Calculated properties

Within r²SCAN, an O atom (bonded to 2 In and 1 Ga; 3.16 Å from the defect) at interstitial H (charge -1; as a hydroxyl; nearest metals Zn at 2.3 Å, In at 2.5 Å, In at 2.6 Å, In at 3.0 Å and Ga at 3.5 Å) in underdense amorphous InGaZnO₄ of density 5.53 g/cm³ (remark: not checked against measurements; a learned potential made the glass; metals trap two of the electrons, and in HSE06 such forms are almost never as stable as charge +1; includes a lasting rearrangement of the glass; without the cell's charged background, about 0.2 eV higher per unit of positive charge; with the core hole its sign may differ) is found to have an initial-state O 1s core-level binding energy shift relative to the O average in the defect-free film of -0.63 eV and a defect-induced initial-state shift in the O 1s binding energy of the same atom of -0.38 eV.